DFT results

r2SCAN with a full core hole predicts that an O atom (of a hydroxyl; neighbours Zn at 1.96 Å (which has 4 O), In at 2.17 Å (6 O); H at 0.983 Å; 0.98 Å from the defect) at interstitial H (charge +1; as a hydroxyl; nearest metals Zn at 2.3 Å, Ga at 2.4 Å, In at 2.5 Å, In at 2.8 Å and Zn at 3.0 Å) in amorphous InGaZnO4 (cooled at 3 K/ps) (remark: such values missed their lab check; a learned potential made the glass; includes a lasting rearrangement of the glass) has a shift of the onset of the O K-edge absorption (relative to the same atom without the defect) of 1.39 eV and a shift of the centroid of the O K-edge absorption (relative to the same atom without the defect) of 0.54 eV. r2SCAN on r2SCAN+rVV10 geometries predicts that a surface O atom (bonded to Hf, and to Zr of the adsorbate; accepting an H bond from O; level with the adsorbate-free surface's top heavy atom) beside the adsorbed product of the step O-H* + Zr(NMe2)4 → O-Zr(NMe2)3* + HNMe2 on HfO2(-111) (monoclinic, hydroxylated, 2.3 terminal OH nm⁻² + 2.3 bridging OH nm⁻²) (coverage 0.76 per nm²) (remark: the product may have lower forms) has a Bader charge of O (ground state) of -1.25 e and a Bader charge of O (with the core hole, counting its charge) of -0.77 e. HSE predicts that interstitial Pt in alpha-quartz SiO2 in P3221 (charge +1, spin 1/2, about C2 symmetry, nucleus: Pt with 2 O at 2.05 Å, part of the defect and with the most spin) (remark: transition-metal guests' couplings missed their lab check; the orbital term is left out, and may be large) has an axial ¹⁹⁵Pt hyperfine coupling b (A∥ = a + 2b) of 314 MHz. r2SCAN ΔSCF on r2SCAN+rVV10 geometries gives a C atom (in C2H6N; bonded to 3 H and N; one of 4 alike) of the adsorbed product of the step Ti(NMe2)3* → Ti(NMe2)2* + NMe2* (earlier: Ti(NMe2)4 dissociates at its bond to NMe2) on bare Ru(0001) (coverage 0.99 per nm²) (remark: not checked against measurements; the product may have lower forms) a core-level C 1s binding-energy shift (relative to C bonded to 3 H and N in gaseous Ti(NMe2)4, after adding the adsorbate-free surface's work function) of -0.46 eV, an initial-state part of the C 1s shift (relative to C bonded to 3 H and N in gaseous Ti(NMe2)4, after adding the adsorbate-free surface's work function) of 1.96 eV and a final-state (screening) part of the C 1s shift (relative to C bonded to 3 H and N in gaseous Ti(NMe2)4, after adding the adsorbate-free surface's work function) of -2.42 eV.